First-principles data

When the carbon–magnesium complex (CO–MgSi) in α-quartz SiO2 (charge -1, spin 1/2, about C1 symmetry, nucleus: Si with 4 O at 1.60 to 1.63 Å, 2.9 Å from the atom with the most spin) is calculated with HSE06 (remark: the isotropic part lacks core polarization), the isotropic hyperfine interaction with the ²⁹Si nucleus is -14.0 MHz and the anisotropic ²⁹Si hyperfine constant b (A∥ = a + 2b) is -2.36 MHz.

We ran HSE06 on Pt on Si's site next to interstitial O in diamond cubic Si (Fd-3m) (charge +1, spin 1/2, about Cs symmetry, nucleus: Si with 4 Si at 2.35 to 2.37 Å, 5.89 Å from the atom with the most spin, mean of 2 alike) (remark: probably depends on the cell's size; the isotropic part lacks core polarization) and found that its isotropic hyperfine interaction with the ²⁹Si nucleus is -4.87 MHz and its anisotropic ²⁹Si hyperfine constant b (A∥ = a + 2b) is -1.89 MHz.

When the boron–vacancy complex (BC–VC) in 4H-SiC (4H polytype, charge 0, spin 1/2, on the quasi-cubic site of C and the quasi-cubic site of C, about C1 symmetry, nucleus: Si with 3 C at 1.87 to 1.92 Å, 3.21 Å from the atom with the most spin) is calculated with PBEsol on HSE06 geometries (remark: the isotropic part lacks core polarization), the isotropic hyperfine interaction with the ²⁹Si nucleus is -164 MHz and the anisotropic ²⁹Si hyperfine constant b (A∥ = a + 2b) is -17.4 MHz.

When silicon-site iron (FeSi) in beta-Si3N4 (charge +1, spin 5/2, about Cs symmetry, nucleus: Si with 4 N at 1.71 to 1.76 Å, 3.23 Å from the atom with the most spin) is calculated with DD-PBE0 on HSE06 geometries (remark: a state with opposed spins is lower; not HSE06's ground state; the isotropic part lacks core polarization), the isotropic hyperfine interaction with the ²⁹Si nucleus is 4.54 MHz and the anisotropic ²⁹Si hyperfine constant b (A∥ = a + 2b) is -0.41 MHz.